Computed values

Ge4Ir4LaSr in P4/mmm by r2SCAN meta-GGA → elastic shear modulus 79.7 GPa, tensile modulus 197 GPa, Poisson ratio 0.23, density ρ 11.3 g/cm3, inverse volume compressibility 118 GPa, A^U 0.30
Ba3Bi2InO9 in P-3m1 by r2SCAN meta-GGA → elastic shear modulus 74.6 GPa, tensile modulus 188 GPa, Poisson ratio 0.26, density ρ 7.70 g/cm3, inverse volume compressibility 129 GPa, A^U 0.07
AgGeP3Si in Cm by r2SCAN meta-GGA → elastic shear modulus 41.5 GPa, tensile modulus 107 GPa, Poisson ratio 0.29, density ρ 4.15 g/cm3, inverse volume compressibility 85.9 GPa, A^U 1.0
CuZn3InS5 in P1 by r2SCAN meta-GGA → elastic shear modulus 31.7 GPa, tensile modulus 83.5 GPa, Poisson ratio 0.32, density ρ 4.39 g/cm3, inverse volume compressibility 75.8 GPa, A^U 0.24